DFT results

breaking of the Si-N bond of the SiN_x model cluster Si(NH2)F2-N(SiH3)2 by the HF/H3O⁺ pair in water, 1 M pre-complexed etchant, +3 explicit H2O, associative route by PBE0-D3(BJ)/SMD//B3LYP-D4 (remark: this method missed its lab check) -> Gibbs free energy of the reactant complex relative to the separated reactants at 25 °C 14.2 kJ mol⁻¹, G(TS1) − G(separated reactants) for Si–F bond formation with H transfer at 25 °C 18.9 kJ mol⁻¹, Gibbs free energy of the first intermediate (adduct) relative to the separated reactants at 25 °C -31.9 kJ mol⁻¹, ΔG‡(TS2) with respect to the separated reactants for Si–O bond formation at 25 °C -9.1 kJ mol⁻¹, Gibbs free energy of the second intermediate (adduct) relative to the separated reactants at 25 °C -24.4 kJ mol⁻¹, ΔG(TS3, H transfer) vs. separated reactants at 25 °C -13.9 kJ mol⁻¹
W–O bond cleavage in WO2(OH)-OWO2OH (WO3 cluster model) by HF2⁻ and NH4⁺ in aqueous solution, microsolvated by 3 additional H2O, c(preassociated etchant) = 1 mol/L, entering ligand first adds to the metal center by LC-ωPBE-D3(BJ)/SMD//B3LYP-D4 (remark: this method missed its lab check; includes the metal's uptake of water; the metal may hold too few waters; forms with a further bridge, which can be much lower, were left out) -> Gibbs free energy of the reactant complex relative to the separated reactants at 25 °C -41.2 kJ mol⁻¹, G_rel of the 1st TS (forming W–F bond, 25 °C, zero at separated reactants) -2.6 kJ mol⁻¹, Gibbs free energy of the first intermediate (bond intact, new non-water ligand on the metal) relative to the separated reactants at 25 °C -45.6 kJ mol⁻¹, G_rel of the second TS (H transfer and W–F bond formation, 25 °C, zero at the isolated reactants) -32.9 kJ mol⁻¹, relative Gibbs energy ΔG of INT2 (bond uncleaved, incoming non-water group bound to the metal, 25 °C, separated reactants as zero) -79.0 kJ mol⁻¹, TS3 free energy vs. free reactants (W-O bond rupture, 25 °C) -30.5 kJ mol⁻¹
the aqueous cleavage of the Ga-P bond of Ga(OH)2(H2O)-PH2 (a cluster model of GaP) by OH⁻, 3 further explicit waters, etchant at 1 mol/L, hydrolysis by ωB97M-V/C-PCM//B3LYP-D4 (remark: this method missed its lab check; includes the metal's uptake of water; the metal may hold too few waters) -> Gibbs free energy of the reactant complex relative to the separated reactants at 25 °C -70.5 kJ mol⁻¹, relative Gibbs free energy of TS1 (Ga-O bond making, Ga-P bond breaking, 25 °C, separated reactants = 0) 18.6 kJ mol⁻¹, Gibbs energy of the intermediate relative to the separated reactants (with the bond broken and no new group other than water on the metal, 25 °C) 4.5 kJ/mol, Gibbs energy ΔG of the post-reactive complex relative to the reactants at infinite separation (25 °C) -75.5 kJ mol⁻¹
H3PO4-induced splitting of Si(CH3)2(NH2)-NHSiH3 (SiCN model cluster) at its Si–N bond under aqueous conditions, 3 additional explicit H₂O, etchant at 1 mol L⁻¹, associative reaction path by LC-ωPBE-D3(BJ)/SMD//B3LYP-D4 (remark: this method missed its lab check) -> Gibbs free energy of the reactant complex relative to the separated reactants at 25 °C -21.3 kJ mol⁻¹, G_rel of the 1st TS (forming Si–O bond, 25 °C, zero at separated reactants) 9.5 kJ mol⁻¹, Gibbs free energy of the first intermediate (adduct) relative to the separated reactants at 25 °C -16.9 kJ mol⁻¹, Gibbs free energy of the second transition state (H transfer) relative to the separated reactants at 25 °C -8.9 kJ mol⁻¹, Gibbs free energy of the second intermediate (adduct) relative to the separated reactants at 25 °C -41.2 kJ mol⁻¹, TS3 free energy vs. free reactants (Si-N bond rupture, 25 °C) -29.4 kJ mol⁻¹
the aqueous cleavage of the Si-Si bond of Si(SiH3)2(OH)-SiH3 (a cluster model of silicon) by two HF, 3 further explicit waters, etchant at 1 mol/L, its parts already together, associative path by r2SCAN-D4/SMD//B3LYP-D4 (remark: this method missed its lab check) -> Gibbs free energy of the reactant complex relative to the separated reactants at 25 °C 24.7 kJ mol⁻¹, ΔG(separated reactants → TS1) for Si-F formation with 3 H transfers at 25 °C 63.6 kJ mol⁻¹, Gibbs free energy of the first intermediate (adduct) relative to the separated reactants at 25 °C 58.0 kJ mol⁻¹, ΔG(TS2, Si–Si cleavage) vs. separated reactants at 25 °C 104.6 kJ mol⁻¹, ΔG of the second intermediate vs. separated reactants (bond broken, new group bound to the center, 25 °C) 86.1 kJ mol⁻¹, Gibbs energy ΔG of the post-reactive complex relative to the reactants at infinite separation (25 °C) -73.8 kJ mol⁻¹
reaction of Si(OH)3-OH with the HF2⁻ ion in water that breaks the Si-O bond, 1 further explicit water, etchant at 1 mol/L, associative path by DLPNO-CCSD(T)/CBS//B3LYP-D4 plus ωB97M-V/SMD solvation (remark: this method missed its lab check; with so few waters the separated reactants lie too high, so the etchant seems too reactive) -> Gibbs free energy of the reactant complex relative to the separated reactants at 25 °C 7.3 kJ mol⁻¹, G_rel of the 1st TS (forming Si–F bond, 25 °C, zero at separated reactants) 36.7 kJ mol⁻¹, ΔGIM relative to the sum of the isolated reactants (adduct intermediate, T = 25 °C) 21.1 kJ mol⁻¹, free-energy change from the separated reactants to the second transition state (Si–O bond scission accompanied by hydrogen transfer) at 25 °C 26.7 kJ mol⁻¹, Gibbs energy ΔG of the post-reactive complex relative to the reactants at infinite separation (25 °C) -4.4 kJ mol⁻¹
the aqueous cleavage of the Si-N bond of Si(OH)3-N(SiH3)2 (a cluster model of silicon nitride) by water (helped by HF), 3 further explicit waters, etchant at 1 mol/L, associative path by ωB97M-V/SMD//B3LYP-D4 (remark: this method missed its lab check) -> Gibbs free energy of the reactant complex relative to the separated reactants at 25 °C 22.4 kJ mol⁻¹, G_rel of the 1st TS (forming Si–O bond, 25 °C, zero at separated reactants) 80.5 kJ mol⁻¹, ΔGIM relative to the sum of the isolated reactants (adduct intermediate, T = 25 °C) 58.0 kJ mol⁻¹, Gibbs energy ΔG of the post-reactive complex relative to the reactants at infinite separation (25 °C) 0.9 kJ mol⁻¹
the aqueous cleavage of the W-O bond of WO2(OH)-OWO2OH (a cluster model of WO3) by F⁻, 3 further explicit waters, etchant at 1 mol/L, a path on which the metal first binds the new group by LC-ωPBE-D3(BJ)/SMD//B3LYP-D4 (remark: this method missed its lab check; includes the metal's uptake of water; the metal may hold too few waters; forms with a further bridge, which can be much lower, were left out) -> Gibbs free energy of the reactant complex relative to the separated reactants at 25 °C -25.2 kJ mol⁻¹, G(TS1) − G(separated reactants) for W–F bond formation with H transfer at 25 °C -5.8 kJ mol⁻¹, Gibbs free energy of the first intermediate (bond intact, new non-water ligand on the metal) relative to the separated reactants at 25 °C -60.8 kJ mol⁻¹, Gibbs free energy of the second transition state (H transfer) relative to the separated reactants at 25 °C -36.1 kJ mol⁻¹, relative Gibbs energy ΔG of INT2 (bond uncleaved, incoming non-water group bound to the metal, 25 °C, separated reactants as zero) -39.4 kJ mol⁻¹, TS3 free energy vs. free reactants (W-O bond rupture, 25 °C) -22.1 kJ mol⁻¹